DFT results

## cubic gallium(III) arsenide, (Sn_Ga + V_As) complex, net spin 0 μB at charge 0 and 1 μB at charge -1
r²SCAN results
remark: the same atoms are lower as another defect; such energies were too low in their lab check
optical ionization energy (vertical) for electron detrapping from charge -1: 0.40 eV
vertical emission energy for radiative capture of a hole by the defect in charge state -1: 0.56 eV

## sinoite (disilicon dinitride oxide), O_N center, net spin 1 μB at charge -2 and 0 μB at charge -3
r²SCAN results
remark: one charge is never the lowest (negative U); such energies were too low in their lab check
optical ionization energy (vertical) for electron detrapping from charge -3: 2.01 eV
vertical emission energy for radiative capture of a hole by the defect in charge state -3: 3.61 eV

## monoclinic ZrO2 (space group P21/c), interstitial N, net spin 0 μB at charge -1 and 1 μB at charge -2
DD-r2SCAN results
remark: a lower electronic state was found; one charge is never the lowest (negative U); such values missed their lab check
optical ionization energy (vertical) for electron detrapping from charge -2: 4.57 eV

## alpha-aluminium oxide, (Y_Al + V_O) complex, net spin 1 μB at charge -1 and 0 μB at charge -2
HSE06 results
remark: the spin is unsure; such energies were too low in their lab check
optical ionization energy (vertical) for electron detrapping from charge -2: 1.52 eV
vertical emission energy for radiative capture of a hole by the defect in charge state -2: 6.59 eV